Simulation summary

Task: estimate the PBEsol result for ordered In0.6Ga0.4As (space group Imm2, orthorhombic).
Answer: aggregate shear-wave velocity V_S 2.394 km s⁻¹ and θ_D^el 268.4 K

Q: What does MACE-MPA-0+D3(BJ) (machine-learned potential) give for Cd2Hg4Se5S (space group Cm, monoclinic)?
A: The aggregate shear-wave velocity V_S is 1.230 km s⁻¹ and the θ_D^el is 135.1 K.

Task: estimate the HISS result for Sc2YGaN4 (space group C2/m, monoclinic).
Answer: aggregate shear-wave velocity V_S 4.808 km s⁻¹ and θ_D^el 701.8 K

Q: What does PBEsol give for ZrVBi (space group I4/mmm, tetragonal)?
A: The aggregate shear-wave velocity V_S is 1.797 km s⁻¹ and the θ_D^el is 218.0 K.

Q: What does PET-OMAD-S (machine-learned potential) give for CuAgAl2Se4 (space group I-4, tetragonal)?
A: The aggregate shear-wave velocity V_S is 2.048 km s⁻¹ and the θ_D^el is 242.5 K.

Task: estimate the PET-OMat-S (machine-learned potential) result for Ag2Pd2AuSn (space group P1, triclinic).
Answer: aggregate shear-wave velocity V_S 1.481 km s⁻¹ and θ_D^el 191.9 K

Task: estimate the LDA result for InAl2P2Sb (space group I-4m2).
Answer: aggregate shear-wave velocity V_S 3.059 km s⁻¹ and θ_D^el 350.6 K

Q: What does PBEsol give for TiTaSi2 (space group P2/m, monoclinic)?
A: The aggregate shear-wave velocity V_S is 2.319 km s⁻¹ and the θ_D^el is 315.7 K.

Task: estimate the PET-OMat-S (machine-learned potential) result for Ti10CdIn (space group C2/m, monoclinic).
Answer: aggregate shear-wave velocity V_S 2.537 km s⁻¹ and θ_D^el 323.9 K

Task: estimate the MACE-MPA-0 (machine-learned potential) result for ordered TaAs1.25P0.75 (space group P1, triclinic).
Answer: aggregate shear-wave velocity V_S 2.908 km s⁻¹ and θ_D^el 372.5 K

Task: estimate the PBEsol result for Li2Cu3Ni3 (space group Fmmm).
Answer: aggregate shear-wave velocity V_S 2.630 km s⁻¹ and θ_D^el 397.0 K

Task: estimate the PBEsol result for strontium metaplumbate (space group C2/m, monoclinic).
Answer: aggregate shear-wave velocity V_S 1.729 km s⁻¹ and θ_D^el 229.5 K